MS-B86bl predicts that substitutional platinum on the palladium site ($\mathrm{Pt_{Pd}}$) in a sheet of FePd$_2$O$_6$ (site fraction 1/8) (remark: doubtful: it includes the strain energy of another functional's geometry) has a ΔE$_{sub}$ of 0.03 eV.